crystal & space group & method & atomic volume [Å³/atom] \\
\hline
SbInSe$_{3}$ & R3c, rhombohedral & HSE12s & 29 \\